Simulation summary

With r²SCAN+U, we obtain for RbMo(SO₄)₂ in P-3 an electrons per atom (filled shells, O 2p) of 4.9 and a band centre from the valence band top (filled shells, O 2p) of -4.07 eV.